Computed values

Sr4Ca3Sn3N2 (strontium calcium tin nitride) (Cmmm) was studied in r2SCAN meta-GGA, where its nearest-neighbour bond length d(Sr–N) equals 2.43 Å, its nearest-neighbour bond length d(Ca–N) equals 2.45 Å, its nearest-neighbour Sn–Sn distance equals 3.15 Å and its nearest-neighbour bond length d(Sr–Sn) equals 3.40 Å.
Within r2SCAN meta-GGA, Mn6GaSnC2 (manganese gallium tin carbide) (P4/mmm) is found to have a nearest-neighbour bond length d(Mn–C) of 1.99 Å, a nearest-neighbour bond length d(Mn–Ga) of 2.80 Å and a nearest-neighbour bond length d(Mn–Sn) of 2.89 Å.
Within r2SCAN+U, Li4CoAlO6 (lithium cobalt aluminum oxide) (C2) is found to have a nearest-neighbour bond length d(Co–O) of 1.85 Å, a nearest-neighbour bond length d(Al–O) of 1.89 Å and a nearest-neighbour bond length d(Li–O) of 1.97 Å.
Within r2SCAN+rVV10, Sr2NiGa (R3m) is found to have a nearest-neighbour bond length d(Ni–Ga) of 2.44 Å, a nearest-neighbour bond length d(Sr–Ni) of 3.20 Å and a nearest-neighbour bond length d(Sr–Ga) of 3.21 Å.
Within r2SCAN+rVV10, TlAgSr2I6 (thallium silver strontium iodide) (R3) is found to have a nearest-neighbour bond length d(Ag–I) of 3.05 Å, a nearest-neighbour bond length d(Sr–I) of 3.24 Å and a nearest-neighbour bond length d(Tl–I) of 3.34 Å.
ScRu2 intermetallic (Fd-3m) was studied in r2SCAN meta-GGA, where its nearest-neighbour Ru–Ru distance equals 2.58 Å and its nearest-neighbour bond length d(Sc–Ru) equals 3.02 Å.
Ti8VSi2 (titanium vanadium silicide) (C2/m) was studied in r2SCAN meta-GGA, where its nearest-neighbour bond length d(Ti–Si) equals 2.55 Å and its nearest-neighbour bond length d(Ti–V) equals 2.61 Å.
Ca2ScHfP4 (calcium scandium hafnium phosphide) (P2/m) was studied in r2SCAN meta-GGA, where its nearest-neighbour bond length d(Hf–P) equals 2.64 Å, its nearest-neighbour bond length d(Sc–P) equals 2.67 Å and its nearest-neighbour bond length d(Ca–P) equals 2.87 Å.
Within r2SCAN meta-GGA, Hf2ZrInB (hafnium zirconium indium boride) (P4/mmm) is found to have a nearest-neighbour bond length d(Hf–B) of 2.29 Å, a nearest-neighbour bond length d(Zr–B) of 2.32 Å and a nearest-neighbour bond length d(Zr–In) of 3.24 Å.
Rb3PrTb2S6 (rubidium praseodymium terbium sulfide) (C2/m) was studied in r2SCAN+rVV10, where its nearest-neighbour bond length d(Tb–S) equals 2.78 Å, its nearest-neighbour bond length d(Pr–S) equals 2.87 Å and its nearest-neighbour bond length d(Rb–S) equals 3.27 Å.
Within r2SCAN+U, FeO9Se3 (Cc) is found to have a nearest-neighbour bond length d(Se–O) of 1.59 Å and a nearest-neighbour bond length d(Fe–O) of 2.06 Å.
Within r2SCAN meta-GGA, AgIO6Sr (P312) is found to have a nearest-neighbour bond length d(I–O) of 1.88 Å, a nearest-neighbour bond length d(Ag–O) of 2.17 Å and a nearest-neighbour bond length d(Sr–O) of 2.53 Å.